Simulation summary

the study of doping limits (r²SCAN, against HSE06's band edges) gives trigonal calcium zinc antimonide CaZn2Sb2 (P-3m1) a p-type doping limit relative to the valence band maximum of -0.80 eV, an E_CBM − E_pin for n-type doping of 0.05 eV and a lesser of the p-type doping limit above E_V and the n-type doping limit below E_C of -0.80 eV.
r²SCAN+rVV10 gives monoclinic niobium selenide Nb2Se3 (P21/m) a shear modulus μ of 48 GPa and a Young's modulus of 120 GPa.
DFT (r2SCAN) gives tetragonal Fe-Rh compound Fe11Rh5 (P4/mmm) a bulk elastic modulus of 205 GPa.
DFT (r2SCAN) predicts that the (010) face of orthorhombic Hf-Ni-Hg compound Hf2Ni2Hg (Cmmm) has an E_ads(F) from r2SCAN of -2.23 eV.
hybrid DFT (HSE06) predicts that trigonal calcium zinc phosphide CaZn2P2 (P-3m1) has a calculated E_g^dir of 1.95 eV.
optB86b-vdW gives 3R-tantalum carbosulfide (R-3m) a calculated E_g of 0.00 eV.
DFT (r2SCAN) predicts that the (101) face of tetragonal tungsten bronze Ba3Nb5O15 has a work function φ of 2.88 eV.
r²SCAN+rVV10 predicts that Cs2AgHg2Br8 (C2/m) has a mean atomic volume of 33.6 Å³ per atom.
DFT-PBEsol gives orthorhombic La-Ni-Sn compound La3Ni2Sn3 (Cmcm) a shear modulus μ of 32 GPa and a Young's modulus of 85 GPa.
r²SCAN+rVV10 predicts that orthorhombic cesium silver niobium sulfide Cs2AgNbS4 (Fddd) has a mass per unit volume of 3.89 g cm⁻³, a formation energy ΔE_cp relative to the most competing phases of -35 meV atom⁻¹ and an E_coh per atom of 4.19 eV/atom.
DFT (r2SCAN) gives tetragonal Y-Ag-Al compound YAg4Al2 (I4/mmm) a mean atomic volume of 18.3 Å³ per atom.
hybrid DFT (HSE06) predicts that Ag2NiF4 (P21/c) has a calculated E_g of 2.61 eV.
r²SCAN+rVV10 predicts that triclinic Hg7Cd8TaTe8Se8 (P1) (remark: the magnetic order is undecided) has a net magnetization of 0.00 Bohr magnetons per atom.
r²SCAN+rVV10 gives triclinic rubidium bismuth bromide RbBi2Br7 (P-1) a bulk elastic modulus of 16 GPa.
RPA, on RPBE's structures predicts that the (010) face of orthorhombic hafnium cobalt phosphide HfCoP (Pnma) (sites: 2) has a RPA adsorption energy of CO of -2.04 eV.
DFT (r2SCAN) gives tetragonal Hf-Ag compound HfAg (P4/nmm) a mass per unit volume of 12.36 g cm⁻³, a formation energy ΔE_cp relative to the most competing phases of -32 meV atom⁻¹, an E_coh per atom of 4.76 eV/atom and a N(E_F) of 0.53 per eV per atom.